{"formula": "CsCaI2Br", "sg": "#47", "case": "-1% (001) biaxial strain", "xc": "PET-OMat-S (machine-learned potential)", "strain energy [meV atom⁻¹]": 0.946, "average in-plane stress (σ_xx + σ_yy)/2 (tensile > 0) [GPa]": -0.349}
{"formula": "Li7SbO6", "sg": "R3", "case": "+3.6% shear strain between [1-100] and [11-20]", "xc": "DFT (PBEsol)", "strain energy [meV atom⁻¹]": 1.882, "shear stress [GPa]": 1.819}
{"formula": "ordered Mg0.125Zn0.875O", "sg": "#6", "case": "uniaxial strain ε = +1.6% along [010]", "xc": "PET-OMat-S (machine-learned potential)", "strain energy [meV atom⁻¹]": 1.208, "uniaxial stress (tension positive) [GPa]": 1.930}
{"formula": "Pb2BiTaO6", "sg": "Amm2", "case": "-0.5% biaxial strain in the (001) plane", "xc": "MACE-MPA-0 (machine-learned potential)", "strain energy [meV atom⁻¹]": 0.314, "average in-plane stress (σ_xx + σ_yy)/2 (tensile > 0) [GPa]": -0.576}
{"formula": "NbMoS4", "sg": "#164", "case": "-1.6% (0001) biaxial strain", "xc": "r²SCAN+D3(BJ)", "strain energy [meV atom⁻¹]": 8.651, "average in-plane stress (σ_xx + σ_yy)/2 (tensile > 0) [GPa]": -4.575}
{"formula": "Co6Pd", "sg": "#12", "case": "+2.4% (001) biaxial strain", "xc": "MEAM (force field)", "strain energy [meV atom⁻¹]": 15.23, "average in-plane stress (σ_xx + σ_yy)/2 (tensile > 0) [GPa]": 8.480}
{"formula": "In2GaN3", "sg": "#8", "case": "-1% (010) biaxial strain", "xc": "GFN1-xTB (tight binding)", "strain energy [meV atom⁻¹]": 1.465, "average in-plane stress (σ_xx + σ_yy)/2 (tensile > 0) [GPa]": -1.506}
{"formula": "ScGe (scandium monogermanide)", "sg": "#63", "case": "+1% equibiaxial strain in (100), other strain components zero", "xc": "MACE-MPA-0 (machine-learned potential)", "strain energy [meV atom⁻¹]": 2.422, "average in-plane stress (σ_xx + σ_yy)/2 (tensile > 0) [GPa]": 1.968}
{"formula": "ordered Ga0.5Al0.5P", "sg": "#115", "case": "+0.5% (001) biaxial strain", "xc": "rSCAN", "strain energy [meV atom⁻¹]": 0.460, "average in-plane stress (σ_xx + σ_yy)/2 (tensile > 0) [GPa]": 0.720}
{"formula": "VNiCu", "sg": "#44", "case": "uniaxial strain ε = +1.5% along [001]", "xc": "PET-OMat-S (machine-learned potential)", "strain energy [meV atom⁻¹]": 1.898, "uniaxial stress (tension positive) [GPa]": 3.217}
{"formula": "Pb2Zn3P2O2", "sg": "#139", "case": "[100] axis strained by -3.6%, remaining dimensions unchanged", "xc": "PET-OMat-S+D3(BJ) (machine-learned potential)", "strain energy [meV atom⁻¹]": 11.27, "uniaxial stress (tension positive) [GPa]": -6.323}
{"formula": "RhCo", "sg": "#187", "case": "-1% (0001) biaxial strain", "xc": "DFT (LDA)", "remark": "doubtful", "strain energy [meV atom⁻¹]": 4.298, "average in-plane stress (σ_xx + σ_yy)/2 (tensile > 0) [GPa]": -5.943}
{"formula": "ordered InP0.6Sb0.4", "sg": "#8", "case": "+1.2% (001) biaxial strain", "xc": "r²SCAN+rVV10", "strain energy [meV atom⁻¹]": 2.319, "average in-plane stress (σ_xx + σ_yy)/2 (tensile > 0) [GPa]": 1.090}
{"formula": "Cr5FeSe3Te3", "sg": "#156", "case": "-1.5% (0001) biaxial strain", "xc": "PET-OMat-S (machine-learned potential)", "strain energy [meV atom⁻¹]": 2.832, "average in-plane stress (σ_xx + σ_yy)/2 (tensile > 0) [GPa]": -1.381}
{"formula": "thortveitite-type Mg2As2O7", "sg": "C2/m", "case": "+1% biaxial strain in the (001) plane", "xc": "DFT (PBEsol)", "strain energy [meV atom⁻¹]": 0.997, "average in-plane stress (σ_xx + σ_yy)/2 (tensile > 0) [GPa]": 1.296}
{"formula": "Zr4S5Se3", "case": "sheet, +3.2% biaxial strain in its plane", "xc": "SevenNet-0 (machine-learned potential)", "strain energy [meV atom⁻¹]": 17.42, "average in-plane stress σ_2D (+ tensile, − compressive) [N/m]": 2.046}